DFT results

ωB97M-V/C-PCM//B3LYP-D4 run on splitting of SiF3–CH3 (a cluster mimicking low-k organosilica) at the Si–C bond by HF2⁻ under aqueous conditions, 6 additional explicit H₂O, etchant at 1 mol L⁻¹, associative reaction path (remark: this method missed its lab check; no saddle was found, so a constrained structure stands in for it) finished: Gibbs energy of the first transition state relative to the separated reactants (Si-F forms and H transfer, 25 °C) = 50.4 kJ/mol
PBEsol + Boltzmann transport with electron-phonon scattering run on B2 ScIr (space group Pm-3m) (remark: the same calculation in r2SCAN missed its lab check on Hall coefficients for a constant mean free path; may not be converged) finished: ordinary weak-field Hall coefficient at 295 K (negative if electron-like) = 2.64 ×10⁻¹⁰ m³/C, phonon-limited Hall mobility at 295 K = 84 cm²/(V s)
scalar-relativistic PBE0 run on free pair of neutral boron and osmium atoms, lowest state found, classical two-body scattering using the repulsive portion of V(R), COM collision energy (remark: not checked against measurements) finished: momentum-transfer cross section (at 100 eV) = 2.49 Å², momentum-transfer cross section (at 300 eV) = 1.48 Å², momentum-transfer cross section (at 1000 eV) = 0.721 Å², momentum-transfer cross section (at 3000 eV) = 0.330 Å²
r2SCAN+rVV10 run on hydrogen-covered 2×1 silicon (001) surface, band of the Ge-H stretch of GeH2 bonded to two Si (the higher in wavenumber of 2 such; one mode per cell) at the reacting site before the step H* + H* → H2(g) (with one atom from each of two neighbouring top atoms that aren't dimerised (SiH-H and GeH-H); each site atom also has an outer H), 2.4 nm² per periodic cell finished: harmonic wavenumber = 2122 cm-1, anharmonic wavenumber (Morse estimate) = 2044 cm-1, harmonic wavenumber with D in place of H = 1512 cm-1
LC-ωPBE-D3(BJ)/SMD//B3LYP-D4 run on neutral Si–N hydrolysis of Si(NH2)2F-NHSiH3 (Si3N4 cluster model) in water, associative pathway in pure water, 3 extra explicit H2O (remark: this method missed its lab check; ωB97M-V's Si-N barriers are far below those from measured etch rates) finished: Gibbs energy barrier at 25 °C (largest rise from the reactants or any minimum reached first) = 58.6 kJ/mol, log10 of the Eyring rate per bond in s⁻¹ (25 °C, in pure water) = 2.5
PBEsol + Boltzmann transport with a constant mean free path run on famatinite-type Cu3AsSe4, r²SCAN geometry (remark: not checked against measurements) finished: transverse orbital magnetoresistance Δρ/ρ (averaged over three axes, with field times mean free path at 100 T nm) = 2.3 %, transverse orbital magnetoresistance Δρ/ρ (averaged over three axes, with field times mean free path at 1000 T nm) = 68 %, longitudinal orbital magnetoresistance Δρ/ρ (averaged over three axes, with field times mean free path at 100 T nm) = 2.3 %, longitudinal orbital magnetoresistance Δρ/ρ (averaged over three axes, with field times mean free path at 1000 T nm) = 39 %
rev-vdW-DF2 run on Al(CH3)2* + RuCl4* → Al(CH3)2Cl* + RuCl3* step on the (100) surface of RuAl with Al termination (remark: this method puts whole depositions too far uphill; a bond is so stretched that an adsorbate may be little more than its pieces) finished: reaction energy (each species adsorbed separately) = -0.76 eV
PBE0-D3(BJ) run on gaseous MoO2F2 finished: dipole moment = 0.89 D, HOMO energy = -10.11 eV, theoretical HOMO-LUMO gap = 6.83 eV, zero-point energy = 29.4 kJ/mol, standard entropy at 298 K = 315 J/(mol K)
HSE06-D3(BJ)//r2SCAN+rVV10 run on amorphous WO3 with 4.1 OH/nm² (model of the native oxide on W), MoCl5 adsorbed on a full inhibitor layer of butylphosphonic acid (bound by BuPO3H2 + OH* → PC4H10O3* + H2O; 1.4 per nm²), less one molecule per cell,, in-plane cell area 1.46 nm² (remark: not checked against measurements; one patch of a glass that a learned potential made) finished: molecular adsorption energy (negative if bound) = -1.32 eV
r2SCAN with semicore states run on amorphous oxide of Ga and Zn in the atomic ratio 1:5, O atom (bonded to 1 Ga and 3 Zn at 1.86 to 2.23 Å), no defects, quench #2 (remark: such values missed their lab check; a learned potential made the glass) finished: quadrupole coupling C_Q of ¹⁷O = -1.48 MHz
optB88-vdW//r2SCAN+rVV10 run on Cu2O(100) with bridging OH at an areal density of 5.6/nm², standing in for copper's native oxide, reaction O-[C4H12NSi]* + HfCl4 → O-HfCl3* + [C4H12NSi]Cl at a full inhibitor layer of bis(dimethylamino)dimethylsilane (bound by SiMe2(NMe2)2 + H* → SiC4H12N* + C2H7N; 1.4 per nm²), in-plane cell area 1.43 nm² (remark: not checked against measurements) finished: transition-state energy (relative to the separated reactants) = 0.53 eV, activation barrier (from the adsorbed state) = 1.97 eV, reaction energy (from the separated reactants to the adsorbed products) = -0.96 eV, reaction energy (from the separated reactants to the separated products) = -0.02 eV
r2SCAN+rVV10 run on borophosphosilicate glass with three B and two P to 14 Si (modelled as Si28B6P4O75), reaction Si-O + HF → Si-F + H-O of one molecule with one Si-O bond, at one 1.62 Å bond picked as typical, with the attacked Si bonded to 4 O, and the leaving O to 2 Si at an angle of 143° to the bond (remark: the glass is a bond-switching model) finished: zero-point correction to the energy of the molecule beside the bond before it reacts (relative to the free gas and the empty glass) = 0.08 eV, zero-point correction to the reaction energy (from the free gas and the empty glass) = 0.10 eV